formula; symmetry; case; experiment; functional; remark; magnetization M [μ_B/atom]
CsMnI3 (cesium manganese iodide); P63/mmc, No. 194; -3.6% (0001) biaxial strain; -; r²SCAN; -; 0.00
NdLiOS; P4/nmm, No. 129; -; -; PBEsol; -; 0.75
inverse Heusler Mn2CoAl; -; +2.4% (001) biaxial strain; unstrained Mn2CoAl (inverse Heusler, F-43m): saturation moment per atom 0.5 μB; PBEsol; doubtful; 0.50
L12 Ni3Fe; Pm-3m, No. 221; -; saturation moment per atom 1.22 μB (single crystal, 300 K, atomically ordered, volume magnetization); PBE; -; 1.18
intermetallic Mg4CoCu; P6222, No. 180; -; -; PBE; -; 0.11
HfZr2VN4; Pmm2; spins alternating (001) planes; -; PBE; -; 0.00
VNbO4; P21/c; -; -; PBE; -; 0.33
CoNi2RuSi4 (cobalt nickel ruthenium silicide); Pm, No. 6; at a pressure of 6 GPa; -; r²SCAN; -; 0.07